First-principles data

GaNiV in #107; r2SCAN+rVV10; mean density of states in a window of roughly ±0.4 eV centred on EF 0.680 states/eV per atom
Zn3Ag4 in #191, Au at the Ag position (14-fold site), with 6.25% gold; TM (remark: doubtful: the cells may differ in a second way, such as a distortion that only some of them made, so their differences needn't come from the stated change); mean density of states in a window of roughly ±0.4 eV centred on EF 0.313 states/eV per atom
CuY2O4 in #64, Lu at the Y position, on 1 of 8 sublattice sites; r²SCAN; mean density of states in a window of roughly ±0.4 eV centred on EF 0.138 states/eV per atom
WNbSe4 in #8; HSE06+D3(BJ); mean density of states in a window of roughly ±0.4 eV centred on EF 0.313 states/eV per atom
NbS in P3m1, V substituting for Nb, 1 in 18; r²SCAN; mean density of states in a window of roughly ±0.4 eV centred on EF 0.592 states/eV per atom
RhMnCuSe4 in #74, As at the Se position (next to 1 Cu, 2 Mn and 1 Rh), on 1 of 16 sublattice sites; HSE06 (remark: not the ground state); mean density of states in a window of roughly ±0.4 eV centred on EF 0.258 states/eV per atom; spin polarization near the Fermi level 54.17 %; net spin magnetisation per cell 11.31 Bohr magnetons; largest single-site spin moment (m_max) 3.887 Bohr magnetons
Sn2Ge3 in Cm; r2SCAN+D3(BJ); mean density of states in a window of roughly ±0.4 eV centred on EF 0.042 states/eV per atom
TaNb2CrN2 in P4/nmm; TM; mean density of states in a window of roughly ±0.4 eV centred on EF 0.521 states/eV per atom
Cu3AsS4 in P-43m, Si substituting for Cu, 1 in 12; r2SCAN+SOC; mean density of states in a window of roughly ±0.4 eV centred on EF 0.366 states/eV per atom
Pt3Np in #194; r2SCAN-L; mean density of states in a window of roughly ±0.4 eV centred on EF 0.805 states/eV per atom; spin polarization near the Fermi level 77.11 %; largest single-site spin moment (m_max) 2.972 Bohr magnetons
La8AsTe4S3 in R-3m, neutral La vacancy (next to 3 S and 3 Te), 32-atom cell; PBEsol; mean density of states in a window of roughly ±0.4 eV centred on EF 0.471 states/eV per atom
B2 W0.5Mo0.5, neutral W monovacancy, supercell of 32 atoms; r²SCAN; mean density of states in a window of roughly ±0.4 eV centred on EF 0.521 states/eV per atom
Ga4NiRh2La in #166, neutral La monovacancy, supercell of 32 atoms; r²SCAN; mean density of states in a window of roughly ±0.4 eV centred on EF 0.443 states/eV per atom
Ga2Mo2C in #194, vanadium at the Mo position, with 25% vanadium; WC; mean density of states in a window of roughly ±0.4 eV centred on EF 0.476 states/eV per atom
ordered ZrPdAgIn0.5Al0.5 in #115, neutral In-on-Pd antisite defect, supercell of 32 atoms; SCAN+rVV10; mean density of states in a window of roughly ±0.4 eV centred on EF 0.319 states/eV per atom
Sc3SiC in #221; N12; mean density of states in a window of roughly ±0.4 eV centred on EF 0.450 states/eV per atom
Hf3Nb3Sn2 in R-3; r²SCAN; mean density of states in a window of roughly ±0.4 eV centred on EF 0.942 states/eV per atom
AlPd4Ca2Ge3 in #115; HSEsol; mean density of states in a window of roughly ±0.4 eV centred on EF 0.404 states/eV per atom
Pt4Y3Ge4 in #12, neutral Ge monovacancy (3-fold site), supercell of 33 atoms; HSE06; mean density of states in a window of roughly ±0.4 eV centred on EF 0.276 states/eV per atom
TaWMoP3 in Pmm2, neutral W vacancy (site 1 of 2), 48-atom cell; PBEsol; mean density of states in a window of roughly ±0.4 eV centred on EF 0.345 states/eV per atom
Al2ZnCu4Sc in #123, Sn at the Al position (8-fold site), on 1 of 8 sublattice sites; r2SCAN+rVV10+SOC; mean density of states in a window of roughly ±0.4 eV centred on EF 0.358 states/eV per atom
Pt2B in #194, Se at the B position, on 1 of 8 sublattice sites; vdW-DF2; mean density of states in a window of roughly ±0.4 eV centred on EF 0.490 states/eV per atom
theta-CuAl2, Nb at the Cu position, with 12.5% niobium; MS-B86bl; mean density of states in a window of roughly ±0.4 eV centred on EF 0.383 states/eV per atom
TaNbW4Mo2 in P-4m2, neutral B interstitial, 32-atom cell; TM; mean density of states in a window of roughly ±0.4 eV centred on EF 0.449 states/eV per atom
Nb4W2Mo3 in P-3m1, Zr substituting for Nb (14-fold site), 1 in 16; HSE06 (remark: doubtful: the average over energy may be far from the value at the Fermi level itself, and can even change the other way); mean density of states in a window of roughly ±0.4 eV centred on EF 0.518 states/eV per atom
ScNi8Au3 in R3m; r²SCAN (remark: doubtful: the average over energy may be far from the value at the Fermi level itself, and can even change the other way); mean density of states in a window of roughly ±0.4 eV centred on EF 1.023 states/eV per atom
Ni6Cu5Al in Immm; PBEsol; mean density of states in a window of roughly ±0.4 eV centred on EF 1.108 states/eV per atom
ZnPd9Nb2 in #123; HSE06 (remark: doubtful: the average over energy may be far from the value at the Fermi level itself, and can even change the other way); mean density of states in a window of roughly ±0.4 eV centred on EF 0.384 states/eV per atom
Ta2ScSr3O9 in #164, neutral Sc-on-Sr antisite defect (site 2 of 2), supercell of 30 atoms; HSE06; mean density of states in a window of roughly ±0.4 eV centred on EF 0.144 states/eV per atom
Sr3Pd4Sn7 in P-1, neutral Sn vacancy (12-fold site), 28-atom cell; HSE06; mean density of states in a window of roughly ±0.4 eV centred on EF 0.380 states/eV per atom
SnNiMg14 in #187, neutral Mg monovacancy (next to 10 Mg and 2 Ni), supercell of 32 atoms; LDA; mean density of states in a window of roughly ±0.4 eV centred on EF 0.377 states/eV per atom
NiCo5Mn2 in #65; r²SCAN; mean density of states in a window of roughly ±0.4 eV centred on EF 0.935 states/eV per atom; spin polarization near the Fermi level -26.20 %; largest single-site spin moment (m_max) 3.118 Bohr magnetons